amorphous Ga-Zn mixed oxide with a molar Ga-to-Zn ratio of 1:1, H atom (neighbours Ga at 1.66 Å (which has 3 O), Zn at 1.73 Å (3 O); nearest O at 2.83 and 2.86 Å) at an O vacancy holding two H (charge +2; as one H on metal and a hydroxyl; the missing O was bonded to 2 Ga and 1 Zn; nearest metals Zn at 1.7 Å, Ga at 1.8 Å, Ga at 3.0 Å, Ga at 3.1 Å and Ga at 3.6 Å) / LAK on r2SCAN geometries (remark: such values missed their lab check, which had only other elements; a learned potential made the glass; includes a lasting rearrangement of the glass) / quadrupole coupling C_Q of ²H: 0.068 MHz / field-gradient asymmetry η: 0.42
oxygen interstitial near the heterointerface of an amorphous HfO₂ film on amorphous InGa₃Zn₂O₈, d = 0.3 Å into a-InGa₃Zn₂O₈ (interface 1), coordination 1 O + 2 Zn for charge +1 and 2 Hf + 2 Zn for charge -2 / HSE (remark: one site in one model) / net spin moment (charge state 0): 0.00 μB / length of the O atom's shortest bond, to O (charge state 0): 1.434 Å / intrinsic atomic orbital (IAO) charge of the O atom (charge state 0): -0.59 e
an O vacancy with added F near the interface of monoclinic HfO2(001) on amorphous SiO2, 5.9 Å into the monoclinic HfO2 from interface 1 / HSE (remark: one site in one model; not checked against measurements) / passivation reaction energy (negative if exothermic) exchanging atoms with F2 molecules (Fermi level at mid-gap of monoclinic HfO2): -5.47 eV / passivation reaction energy (negative if exothermic) from HF, releasing 1/2 H2 (Fermi level at mid-gap of monoclinic HfO2): -2.57 eV
Cu(CH3C(O)CHC(CH2)O)(P(CH3)3) adsorbed on Al/Cu-terminated θ-CuAl2(101) / rev-vdW-DF2 (remark: some starts fell apart, so it may be short-lived) / shortest bond from adsorbate Cu to surface Al: 2.43 Å / shortest bond from adsorbate Cu to surface Cu: 2.62 Å / shortest bond from adsorbate C to surface Al: 2.24 Å / shortest bond from adsorbate O to surface Al: 1.86 Å / longest C-C bond length within the adsorbate: 1.49 Å / Cu-O bond length within the adsorbate: 2.23 Å
N_O in amorphous In-Ga-Zn-O (In:Ga:Zn = 1:4:1), O site, d(Ga–O) = 1.85, 1.91, 2.01 Å in the defect-free cell / r²SCAN (remark: a learned potential made the glass; not checked against measurements, and a related check on crystals missed; one site in one model; includes a lasting rearrangement of the glass) / reaction energy of filling the O vacancy (negative if favourable) (from ½N2, charge 0 when empty and -1 when filled, Fermi level at the conduction band minimum): -0.40 eV / reaction energy of filling the O vacancy (negative if favourable) (from ½N2, charge +2 when empty and -1 when filled, Fermi level at the conduction band minimum): -0.07 eV
amorphous In-Zn mixed oxide with a molar In-to-Zn ratio of 1:2, Zn atom (bonded to 4 O at 1.94 to 1.97 Å), sample 3, generated by quenching, no defect introduced / r2SCAN with semicore states (remark: such values missed their lab check; a learned potential made the glass) / quadrupole coupling C_Q of ⁶⁷Zn: 9.7 MHz
sinoite (disilicon dinitride oxide), cobalt on the silicon site, spin magnetic moments of 4 and 3 μB in charge states -1 and -2, respectively / HISS (remark: such values missed their lab check) / relaxation energy (charge -1, from the geometry of charge -2): 0.84 eV / Huang Rhys factor (charge -1, from the geometry of charge -2): 13 / effective phonon energy (charge -1, along the -1/-2 configuration coordinate): 56 meV / relaxation energy (charge -2, from the geometry of charge -1): 0.81 eV / Huang Rhys factor (charge -2, from the geometry of charge -1): 13 / effective phonon energy (charge -2, along the -1/-2 configuration coordinate): 53 meV
OH-terminated α-cristobalite SiO₂(101) with 4.9 OH nm⁻² as single silanols, reaction O-H* + Si3H8 → O-SiH2(SiH3)* + SiH4 (first ligand exchange), simulation box cross-sectional area: 1.63 nm2 / rev-vdW-DF2//r2SCAN+rVV10 (remark: r2SCAN+rVV10 missed its lab check on barriers) / activation barrier (from the adsorbed state): 1.73 eV / transition-state energy (relative to the separated reactants): 1.26 eV / reverse barrier (from the adsorbed products): 2.37 eV / overall barrier (largest rise from any state to a later one, desorption included): 1.73 eV